Compound  System  Method  Remark  ETS(covered) − ETS(clean), both relative to the gas phase [eV]
HCOOH* → HCOO* + H* on Ru(0001) precovered with 1.3 cod nm⁻²  1.59 nm² cell, cod: 1,5-cyclooctadiene  rev-vdW-DF2  this method missed its lab check on clean surfaces' barriers; the clean surface's cell may differ in width  -0.05